* ordered Ba0.25Sr0.75S [Cmmm], sulfur-site chlorine (next to 2 Ba and 4 Sr), 1 in 16: r2SCAN+SOC calculated largest Eg near the Fermi energy 2.787 eV, calculated E_gap (HOMO-LUMO) 0.000 eV
* BeGeAs2 [I-42d], Te substituting for As, 1 in 20: LDA calculated largest Eg near the Fermi energy 0.528 eV, calculated E_gap (HOMO-LUMO) 0.000 eV